Relaxed structures from a DFT study of interstitial Cu at the Sb core of the 90° Shockley partial in GaSb (F-43m)

They can include metastable forms and reference structures, such as a clean host or a free molecule. Learned potentials proposed many of the starting structures, and made any amorphous part.

The defect in the dipole's cell (CuGa288Sb288, charge -1), relaxed in r2SCAN:
577
Lattice="21.2393 -21.3152 0.0118 23.7565 21.3152 -0.032 0 0 17.3492" pbc="T T T"
Sb 22.123 -18.206 0.009
Ga 24.597 -17.306 0.011
Sb 24.491 -14.649 0.01
Ga 19.489 -13.748 0.01
Ga 26.957 -13.713 0.006
Sb 11.881 -11.095 0.011
Sb 19.449 -11.086 0.01
Sb 26.923 -11.071 0.006
Ga 21.959 -10.202 0.011
Sb 29.431 -7.555 0.006
Sb 21.99 -7.543 0.016
Ga 24.499 -6.65 0.015
Ga 31.925 -6.698 0.022
Ga 9.303 -6.622 0.015
Ga 16.985 -6.645 0.005
Sb 9.212 -3.957 0.019
Sb 17.104 -3.985 0.003
Sb 24.62 -3.991 0.021
Sb 31.965 -4.05 0.025
Ga 4.153 -3.102 0.014
Ga 19.657 -3.108 0.015
Ga 27.137 -3.098 0.022
Sb 20.009 -0.461 0.02
Ga 1.24 0.451 0.033
Ga 22.53 0.45 0.021
Sb 22.845 3.1 0.011
Sb 15.508 3.234 0.006
Ga 25.369 4.006 0.012
Ga 17.986 4.056 0.011
Sb 33.092 6.617 -0.008
Sb 18.061 6.686 0.008
Sb 25.495 6.665 0.006
Ga 28.018 7.546 0.006
Ga 20.544 7.567 0.002
Sb 13.122 10.193 -0.01
Sb 20.572 10.212 -0.001
Sb 28.06 10.21 -0.001
Ga 15.619 11.02 0.002
Ga 23.058 11.111 -0.007
Ga 30.578 11.094 0.004
Sb 15.601 13.646 0.018
Sb 23.025 13.765 -0.015
Sb 30.555 13.764 -0.008
Ga 25.515 14.66 -0.015
Sb 25.414 17.316 -0.024
Ga 34.47 -3.276 0.12
Sb 3.781 -0.446 0.099
Ga 8.6 0.431 0.08
Ga 14.931 0.677 0.353
Sb 35.025 -0.692 0.538
Ga 12.647 0.667 1.349
Sb 37.604 -0.658 1.941
Sb 13.225 -3.862 2.005
Sb 11.87 3.158 2.03
Ga 13.173 -6.551 2.095
Ga 38.047 -3.263 2.134
Ga 15.853 -3.047 2.148
Ga 42.525 0.467 2.134
Sb 34.342 3.082 2.133
Ga 36.988 3.897 2.129
Ga 7.03 4.06 2.124
Ga 14.281 4.15 2.139
Sb 36.908 6.593 2.136
Ga 9.416 7.6 2.102
Sb 21.659 17.289 2.138
Ga 24.125 18.196 2.141
Sb 18.393 -18.196 2.169
Ga 20.881 -17.292 2.178
Sb 20.757 -14.639 2.176
Sb 28.191 -14.616 2.157
Ga 15.677 -13.78 2.172
Ga 23.25 -13.75 2.176
Sb 15.661 -11.096 2.168
Sb 23.209 -11.094 2.176
Sb 30.626 -11.088 2.152
Ga 33.122 -10.265 2.169
Ga 10.623 -10.167 2.187
Ga 18.185 -10.2 2.182
Ga 25.699 -10.191 2.179
Sb 33.108 -7.639 2.185
Sb 10.634 -7.469 2.178
Sb 18.218 -7.529 2.191
Sb 25.728 -7.539 2.181
Ga 35.609 -6.875 2.22
Ga 20.748 -6.653 2.187
Ga 28.224 -6.65 2.177
Sb 35.64 -4.265 2.24
Sb 5.458 -3.968 2.192
Sb 20.873 -3.991 2.197
Sb 28.334 -3.995 2.192
Ga 23.404 -3.091 2.19
Ga 30.843 -3.133 2.218
Ga 7.964 -3.02 2.231
Sb 31.122 -0.471 2.224
Sb 16.399 -0.432 2.248
Sb 23.748 -0.444 2.187
Ga 18.89 0.444 2.211
Ga 26.319 0.447 2.167
Sb 4.596 3.103 2.17
Sb 19.14 3.099 2.179
Sb 26.624 3.101 2.169
Ga 21.636 4 2.18
Ga 29.189 3.962 2.179
Sb 29.29 6.637 2.168
Sb 21.758 6.656 2.171
Sb 14.348 6.76 2.172
Ga 31.835 7.496 2.187
Ga 16.844 7.561 2.178
Ga 24.256 7.561 2.172
Sb 16.854 10.191 2.183
Sb 24.301 10.221 2.165
Sb 31.868 10.194 2.171
Ga 19.328 11.088 2.166
Ga 26.806 11.117 2.163
Sb 19.292 13.733 2.157
Sb 26.787 13.78 2.157
Ga 21.765 14.637 2.153
Ga 29.295 14.681 2.163
Sb 23.786 20.855 2.155
Ga 5.088 0.46 2.252
Sb 7.679 -0.356 2.418
Ga 33.622 0.41 2.417
Sb 12.661 -0.381 3.876
Ga 12.076 -2.977 4.228
Ga 38.691 0.439 4.187
Ga 10.668 4.114 4.227
Sb 22.132 -18.2 4.347
Sb 16.976 -14.654 4.337
Sb 24.488 -14.647 4.345
Ga 19.487 -13.76 4.343
Ga 26.965 -13.751 4.341
Sb 11.884 -11.109 4.35
Sb 19.452 -11.099 4.343
Sb 26.919 -11.103 4.343
Ga 14.397 -10.16 4.327
Ga 21.961 -10.211 4.345
Ga 29.4 -10.218 4.328
Sb 21.998 -7.552 4.347
Sb 29.403 -7.581 4.347
Sb 14.41 -7.466 4.303
Ga 24.502 -6.648 4.349
Sb 39.228 -4.075 4.343
Ga 4.117 -3.116 4.348
Sb 41.263 -0.464 4.25
Ga 1.252 0.46 4.329
Sb 15.429 3.099 4.281
Sb 22.857 3.101 4.343
Sb 38.325 3.086 4.295
Sb 8.203 3.231 4.327
Ga 32.976 3.936 4.341
Ga 17.916 3.981 4.341
Ga 25.385 4.002 4.341
Ga 40.847 3.998 4.298
Sb 18.033 6.634 4.343
Sb 10.654 6.742 4.255
Sb 25.508 6.667 4.333
Ga 20.521 7.531 4.338
Ga 35.656 7.505 4.325
Ga 13.127 7.607 4.339
Ga 28.031 7.562 4.33
Sb 13.119 10.228 4.343
Sb 20.558 10.184 4.33
Sb 28.084 10.235 4.325
Ga 23.043 11.092 4.333
Ga 30.608 11.139 4.33
Sb 23.011 13.749 4.324
Sb 30.62 13.829 4.323
Ga 18.056 14.595 4.333
Ga 25.5 14.643 4.322
Sb 25.389 17.298 4.313
Ga 20.42 18.198 4.304
Ga 24.607 -17.298 4.351
Ga 31.892 -6.751 4.352
Ga 16.957 -6.608 4.356
Ga 9.387 -6.503 4.355
Sb 31.945 -4.126 4.386
Sb 24.627 -3.994 4.351
Sb 17.041 -3.937 4.368
Sb 9.412 -3.792 4.359
Ga 34.445 -3.331 4.376
Ga 19.616 -3.088 4.357
Ga 27.137 -3.093 4.364
Sb 3.761 -0.456 4.351
Sb 19.969 -0.441 4.431
Sb 27.465 -0.449 4.37
Ga 15.144 0.427 4.397
Ga 22.514 0.45 4.37
Cu 34.201 1.756 4.401
Sb 30.396 3.044 4.375
Sb 33.109 6.604 4.391
Ga 15.621 11.035 4.362
Sb 15.605 13.658 4.388
Ga 30.012 0.377 4.495
Ga 8.791 0.665 4.693
Sb 33.955 -0.776 4.871
Ga 11.071 0.654 5.699
Sb 37.746 -0.511 6.433
Ga 42.506 0.452 6.432
Sb 11.816 3.144 6.374
Ga 9.429 7.586 6.443
Sb 18.365 -18.207 6.509
Ga 20.861 -17.307 6.514
Sb 20.746 -14.649 6.517
Sb 28.19 -14.606 6.524
Ga 23.242 -13.759 6.517
Ga 15.709 -13.748 6.506
Sb 15.675 -11.077 6.492
Sb 23.199 -11.102 6.517
Sb 30.635 -11.092 6.491
Ga 10.621 -10.174 6.518
Ga 18.197 -10.199 6.509
Ga 25.689 -10.198 6.508
Ga 33.12 -10.233 6.52
Sb 33.11 -7.607 6.529
Sb 10.632 -7.477 6.52
Sb 18.228 -7.537 6.506
Sb 25.716 -7.548 6.519
Ga 20.753 -6.66 6.512
Ga 28.209 -6.656 6.517
Ga 13.167 -6.557 6.493
Sb 5.431 -4.005 6.505
Sb 20.873 -4.003 6.509
Sb 28.314 -4.011 6.534
Sb 13.213 -3.865 6.484
Ga 37.986 -3.173 6.498
Ga 23.399 -3.103 6.514
Ga 30.782 -3.059 6.518
Ga 7.924 -3.05 6.506
Sb 23.72 -0.454 6.521
Ga 26.226 0.462 6.513
Sb 4.597 3.117 6.51
Sb 19.116 3.086 6.513
Sb 26.602 3.11 6.517
Ga 14.301 4.007 6.466
Ga 21.627 3.983 6.508
Ga 29.152 4.007 6.523
Ga 37.078 3.973 6.507
Ga 7.042 4.074 6.523
Sb 21.753 6.645 6.506
Sb 36.957 6.642 6.496
Sb 14.328 6.656 6.486
Sb 29.267 6.669 6.509
Ga 16.816 7.523 6.511
Ga 24.256 7.544 6.503
Ga 31.806 7.531 6.534
Sb 16.844 10.163 6.526
Sb 24.298 10.204 6.497
Sb 31.858 10.215 6.505
Ga 19.325 11.059 6.5
Ga 26.802 11.097 6.495
Sb 19.299 13.705 6.491
Sb 26.775 13.758 6.488
Ga 21.763 14.642 6.49
Ga 29.28 14.651 6.485
Sb 21.664 17.3 6.481
Ga 24.134 18.207 6.484
Sb 23.815 20.87 6.471
Ga 35.6 -6.785 6.561
Sb 35.582 -4.158 6.597
Ga 15.806 -3.008 6.561
Sb 31.33 -0.485 6.616
Sb 7.338 -0.434 6.613
Ga 18.66 0.447 6.592
Ga 4.86 0.455 6.556
Sb 16.058 -0.348 6.745
Sb 34.576 3.001 6.655
Ga 35.293 0.397 6.83
Sb 11.07 -0.411 8.205
Sb 14.44 -7.524 8.639
Sb 39.219 -4.102 8.647
Ga 11.71 -3.005 8.553
Sb 41.398 -0.47 8.64
Ga 29.838 0.395 8.577
Ga 38.912 0.422 8.584
Ga 10.684 4.092 8.562
Sb 10.647 6.719 8.61
Ga 13.131 7.563 8.65
Sb 22.123 -18.207 8.686
Ga 24.597 -17.306 8.686
Sb 16.977 -14.641 8.682
Sb 24.491 -14.65 8.684
Ga 19.486 -13.751 8.687
Ga 26.956 -13.713 8.68
Sb 11.874 -11.113 8.689
Sb 19.444 -11.09 8.685
Sb 26.921 -11.073 8.679
Ga 14.399 -10.204 8.665
Ga 21.953 -10.208 8.684
Ga 29.411 -10.201 8.659
Sb 21.977 -7.552 8.69
Sb 29.425 -7.56 8.678
Ga 16.979 -6.651 8.678
Ga 24.481 -6.66 8.687
Ga 31.915 -6.697 8.696
Ga 9.303 -6.622 8.688
Sb 31.94 -4.057 8.687
Sb 9.213 -3.957 8.692
Sb 17.098 -3.99 8.675
Sb 24.587 -4.006 8.694
Ga 4.153 -3.102 8.688
Ga 19.649 -3.114 8.684
Ga 27.087 -3.1 8.684
Sb 19.992 -0.466 8.685
Sb 27.323 -0.455 8.717
Ga 1.246 0.451 8.711
Ga 22.504 0.451 8.675
Sb 30.367 3.04 8.679
Sb 8.268 3.11 8.66
Sb 22.842 3.098 8.683
Sb 38.366 3.053 8.674
Sb 15.511 3.233 8.679
Ga 32.96 3.851 8.725
Ga 25.368 4.003 8.685
Ga 40.855 4.015 8.662
Ga 17.99 4.051 8.682
Sb 33.083 6.559 8.673
Sb 18.064 6.683 8.681
Sb 25.494 6.662 8.678
Ga 28.014 7.55 8.683
Ga 35.614 7.5 8.657
Ga 20.548 7.562 8.675
Sb 13.124 10.19 8.656
Sb 20.574 10.209 8.673
Sb 28.058 10.213 8.672
Ga 15.61 11.049 8.691
Ga 23.06 11.107 8.665
Ga 30.578 11.092 8.677
Sb 15.586 13.683 8.721
Sb 23.025 13.762 8.658
Sb 30.555 13.763 8.663
Ga 18.057 14.575 8.654
Ga 25.516 14.657 8.658
Sb 25.416 17.313 8.651
Ga 20.413 18.18 8.653
Ga 34.438 -3.284 8.813
Sb 3.785 -0.446 8.775
Ga 8.6 0.431 8.754
Ga 14.939 0.674 9.022
Sb 34.893 -0.703 9.269
Ga 12.652 0.665 10.02
Sb 37.551 -0.643 10.584
Sb 13.225 -3.863 10.68
Sb 11.873 3.157 10.702
Sb 18.397 -18.195 10.849
Sb 28.191 -14.619 10.83
Ga 15.652 -13.802 10.848
Sb 15.647 -11.114 10.843
Sb 23.203 -11.099 10.849
Sb 30.627 -11.093 10.823
Ga 33.128 -10.282 10.836
Sb 33.114 -7.659 10.841
Ga 28.208 -6.663 10.844
Ga 13.171 -6.552 10.769
Sb 28.294 -4.01 10.846
Ga 38 -3.245 10.818
Ga 15.853 -3.049 10.823
Sb 30.993 -0.473 10.791
Ga 42.538 0.47 10.814
Sb 4.598 3.102 10.844
Ga 36.921 3.847 10.817
Ga 7.032 4.058 10.797
Ga 14.283 4.148 10.812
Sb 36.878 6.558 10.819
Sb 21.759 6.652 10.845
Sb 14.349 6.758 10.845
Ga 9.418 7.596 10.774
Ga 16.846 7.558 10.849
Ga 24.257 7.56 10.846
Sb 24.302 10.219 10.838
Sb 31.866 10.188 10.839
Ga 19.331 11.085 10.842
Ga 26.806 11.118 10.838
Sb 19.295 13.73 10.835
Sb 26.788 13.78 10.831
Ga 21.768 14.633 10.829
Ga 29.296 14.682 10.834
Sb 21.664 17.285 10.816
Ga 24.13 18.193 10.818
Sb 23.794 20.853 10.833
Ga 20.884 -17.292 10.856
Sb 20.756 -14.641 10.851
Ga 23.248 -13.753 10.85
Ga 10.618 -10.169 10.86
Ga 18.172 -10.213 10.856
Ga 25.692 -10.198 10.852
Sb 10.633 -7.47 10.851
Sb 18.205 -7.541 10.866
Sb 25.714 -7.548 10.852
Ga 35.591 -6.816 10.93
Ga 20.733 -6.664 10.861
Sb 5.461 -3.968 10.865
Sb 20.849 -4.002 10.873
Ga 23.373 -3.1 10.863
Ga 30.789 -3.134 10.86
Ga 7.967 -3.02 10.904
Sb 16.401 -0.433 10.925
Sb 23.626 -0.445 10.89
Ga 18.893 0.439 10.889
Ga 5.092 0.459 10.927
Ga 26.139 0.47 10.869
Sb 34.264 2.979 10.911
Sb 19.14 3.094 10.853
Sb 26.6 3.106 10.858
Ga 21.635 3.996 10.855
Ga 29.172 3.984 10.862
Sb 29.277 6.653 10.852
Ga 31.831 7.488 10.858
Sb 16.856 10.189 10.854
Sb 35.565 -4.19 10.995
Sb 7.681 -0.356 11.093
Ga 33.466 0.42 11.185
Sb 12.663 -0.38 12.55
Ga 38.675 0.434 12.832
Ga 12.078 -2.975 12.903
Sb 41.251 -0.465 12.912
Ga 10.67 4.111 12.901
Sb 10.655 6.739 12.929
Sb 22.136 -18.203 13.022
Ga 24.609 -17.302 13.026
Sb 16.97 -14.656 13.01
Sb 24.485 -14.654 13.019
Ga 19.482 -13.763 13.016
Ga 26.962 -13.763 13.014
Sb 11.878 -11.113 13.021
Sb 19.447 -11.102 13.017
Sb 26.908 -11.118 13.015
Ga 14.39 -10.164 13.001
Ga 21.956 -10.216 13.018
Ga 29.39 -10.247 12.999
Sb 21.988 -7.558 13.021
Sb 29.379 -7.616 13.011
Sb 14.406 -7.47 12.978
Ga 31.879 -6.843 13.007
Ga 24.491 -6.656 13.02
Ga 16.952 -6.612 13.033
Ga 9.388 -6.5 13.028
Sb 31.868 -4.228 13
Sb 39.219 -4.065 13.008
Sb 24.603 -4.002 13.022
Sb 17.036 -3.94 13.048
Sb 9.414 -3.79 13.033
Ga 4.122 -3.117 13.022
Ga 19.609 -3.092 13.041
Ga 27.107 -3.106 13.016
Sb 3.766 -0.457 13.028
Sb 27.357 -0.451 13.018
Ga 29.86 0.424 12.966
Ga 1.259 0.459 13.005
Sb 15.429 3.099 12.958
Sb 22.846 3.103 13.028
Sb 30.414 3.052 13.039
Sb 38.316 3.081 12.969
Sb 8.204 3.23 13.001
Ga 17.918 3.975 13.015
Ga 25.37 4.014 13.02
Ga 40.837 3.999 12.97
Sb 18.036 6.627 13.013
Sb 25.504 6.677 13.015
Ga 20.522 7.528 13.013
Ga 35.621 7.501 12.997
Ga 13.128 7.602 13.013
Ga 28.026 7.575 13.011
Sb 13.119 10.224 13.016
Sb 20.561 10.18 13.005
Sb 28.082 10.244 13.005
Ga 15.622 11.029 13.03
Ga 23.046 11.09 13.007
Ga 30.608 11.143 12.997
Sb 23.015 13.746 12.998
Sb 30.621 13.832 12.994
Ga 18.056 14.602 13.007
Ga 25.504 14.642 12.997
Sb 25.396 17.297 12.987
Ga 20.415 18.198 12.974
Sb 19.939 -0.443 13.131
Ga 15.147 0.427 13.075
Ga 22.471 0.455 13.09
Ga 33.038 3.885 13.09
Sb 33.083 6.584 13.058
Sb 15.609 13.653 13.058
Ga 34.286 -3.297 13.155
Ga 8.792 0.664 13.368
Sb 33.778 -0.702 13.644
Ga 11.072 0.654 14.374
Sb 31.175 -0.664 14.98
Sb 37.69 -0.494 15.073
Ga 42.499 0.453 15.094
Sb 11.815 3.144 15.05
Ga 14.3 4.008 15.143
Ga 9.429 7.581 15.119
Sb 21.669 17.3 15.145
Sb 23.809 20.87 15.139
Sb 18.367 -18.206 15.174
Ga 20.863 -17.308 15.185
Sb 20.744 -14.651 15.189
Sb 28.19 -14.609 15.199
Ga 23.24 -13.765 15.19
Ga 15.706 -13.745 15.178
Sb 15.675 -11.074 15.166
Sb 23.193 -11.109 15.19
Sb 30.633 -11.098 15.166
Ga 10.62 -10.169 15.189
Ga 18.198 -10.197 15.184
Ga 25.683 -10.214 15.182
Ga 33.12 -10.245 15.197
Sb 25.701 -7.565 15.19
Sb 33.11 -7.62 15.203
Sb 10.632 -7.473 15.194
Sb 18.231 -7.535 15.182
Ga 35.6 -6.805 15.225
Ga 20.756 -6.658 15.19
Ga 28.196 -6.7 15.185
Ga 13.167 -6.555 15.168
Sb 28.258 -4.057 15.192
Sb 5.434 -4.005 15.181
Sb 20.878 -4.001 15.19
Sb 13.212 -3.864 15.16
Ga 30.752 -3.264 15.161
Ga 37.965 -3.16 15.154
Ga 23.406 -3.1 15.197
Ga 7.926 -3.05 15.181
Ga 15.804 -3.007 15.24
Sb 23.738 -0.451 15.218
Ga 4.862 0.454 15.233
Ga 26.25 0.471 15.21
Sb 34.517 3.049 15.245
Sb 4.598 3.116 15.186
Sb 19.112 3.087 15.194
Sb 26.601 3.118 15.191
Ga 21.621 3.988 15.19
Ga 29.151 4.003 15.171
Ga 37.039 3.982 15.175
Ga 7.043 4.072 15.198
Sb 21.75 6.648 15.185
Sb 14.326 6.657 15.164
Sb 29.272 6.669 15.182
Sb 36.952 6.652 15.16
Ga 16.818 7.512 15.179
Ga 24.253 7.55 15.182
Ga 31.807 7.551 15.189
Sb 16.85 10.148 15.188
Sb 24.298 10.209 15.176
Sb 31.855 10.23 15.176
Ga 19.326 11.059 15.171
Ga 26.802 11.102 15.174
Sb 19.303 13.705 15.16
Sb 26.776 13.761 15.166
Ga 21.767 14.642 15.162
Ga 29.282 14.65 15.16
Ga 24.138 18.208 15.153
Sb 35.571 -4.176 15.259
Sb 7.339 -0.434 15.289
Ga 18.647 0.449 15.288
Sb 16.049 -0.347 15.43
Ga 35.231 0.464 15.495
Sb 11.07 -0.412 16.881
Ga 11.709 -3.005 17.229
Ga 38.888 0.41 17.241
Ga 10.683 4.092 17.238
Ga 14.407 -10.193 17.339
Ga 29.415 -10.199 17.335
Sb 14.445 -7.515 17.314
Sb 39.228 -4.097 17.292
Sb 27.549 -0.456 17.311
Sb 41.386 -0.467 17.298
Ga 30.142 0.426 17.297
Sb 8.267 3.11 17.336
Sb 30.434 3.081 17.317
Sb 38.364 3.053 17.322
Ga 33.008 3.931 17.299
Ga 40.855 4.014 17.324
Sb 10.646 6.719 17.287
Ga 35.631 7.525 17.324
Ga 13.128 7.565 17.329
Ga 18.059 14.576 17.319
Ga 20.42 18.184 17.312
Sb 16.981 -14.639 17.351
